Simulation summary

compound; symmetry; case; theory; remark; calculated band gap [eV]
La2MnIr2; C2/m; -; DFT-PBEsol; -; 0.00
Rh5Ag; Cmmm, No. 65; -; PBEsol+DMFT; -; 0.00
Mg5Hg2Se7; R3m, No. 160; -; DFT (r2SCAN); -; 0.99
Al2TeSe4; C2/m, No. 12; -; rVV10; -; 1.08
NbPt4Se8Te2; P3m1, No. 156; at a pressure of 1 GPa; PBEsol+DMFT; -; 0.00
VMnGaC; P63mc, No. 186; -; OFR2; -; 0.00
rhombohedral Ni3C; -; -; AM05; -; 0.00
Ba3CaIr2O8; P-3m1, No. 164; -; hybrid DFT (HSE06); doubtful; 0.87
Pd5Au; P4/mmm, No. 123; -; hybrid DFT (HSE06); -; 0.00
V3Co7; C2/m; -; SCAN+rVV10; -; 0.00
Rb2O; Fm-3m; on the lattice of K2O; sX-LDA; -; 2.99
RuBi4Br2; I4/m; +2% biaxial strain in the (110) plane; HSE06+D3(BJ); doubtful: the cells may differ in a second way, such as a distortion that only some of them made, so their differences needn't come from the stated change; 1.12